Simulation summary

According to r²SCAN+rVV10, Cl adsorbed on clean Cu(111), coverage 4.6 nm⁻² (in-plane supercell area: 0.66 nm2) (remark: from a provisional projection) has an initial-state average ICOHP of the back bonds to Cu left unbroken, for surface Cu that gains 1 added Cl neighbours of -0.86 eV and a mean ICOHP of the intact Cu–Cu back bonds after modification, for surface Cu bonded to 1 added Cl of -0.80 eV.